## P42/nmc tetragonal HfO₂, Sc on 6.25% of cation sites, compensating O vacancies on 1.56% of O sites, on a (001) polar-phase template at -1% epitaxial strain, in its own energetically favored orientation, one Hf₃₀Sc₂O₆₃ quasirandom configuration
r²SCAN+rVV10 results
mean Sc bond length: 2.158 Å

## superlattice of alternating (001) layers of perovskite SrTiO₃ and LaScO₃, repeated bilayer of 1 and 1 cation planes, free of stress, monoclinic space group Pc
r²SCAN+rVV10 results
remark: not checked against measurements
mean scandium–ligand distance: 2.071 Å
shortest Sc–ligand distance: 2.025 Å
effective coordination number of Sc: 5.9
largest scandium shift from the ideal position: 0.07 Å
largest oxygen shift from the ideal position: 0.52 Å